pristine β-Si3N4(0001), surface Si atom (bonded to 3 N, and to O of the adsorbate; 0.2 Å below the adsorbate-free surface's top heavy atom) beside reacted O3 (split into O (on Si) and O2 (on N and Si)), coverage 0.67 per nm²; r2SCAN ΔSCF on r2SCAN+rVV10 geometries (remark: its lab check passed, but had no case like this; the surface is metastable, as it has a lower form; other products may be lower); core-level Si 2p3/2 binding energy (from the vacuum level of the adsorbate-free surface, calibrated to one measured line): 106.42 eV; core-level Si 2p3/2 binding-energy shift (relative to the substrate's own line): -0.39 eV; initial-state part of the Si 2p3/2 shift (relative to the substrate's own line): -0.46 eV; final-state (screening) part of the Si 2p3/2 shift (relative to the substrate's own line): 0.07 eV
clean Si(100)-p(2×2) surface with asymmetric dimers, surface Si atom (bonded to H and 3 Si; 0.3 Å below the adsorbate-free surface's top heavy atom) beside reacted SiH3(NiPr2) (split into C6H16NSi (on Si) and H (on Si)), coverage 0.85 per nm²; r2SCAN ΔSCF on r2SCAN+rVV10 geometries (remark: its lab check passed, but had no case like this; other products may be lower); core-level Si 2p3/2 binding energy (from the vacuum level of the adsorbate-free surface, calibrated to one measured line): 104.24 eV; core-level Si 2p3/2 binding-energy shift (relative to the substrate's own line): 0.00 eV; initial-state part of the Si 2p3/2 shift (relative to the substrate's own line): -0.16 eV; final-state (screening) part of the Si 2p3/2 shift (relative to the substrate's own line): 0.16 eV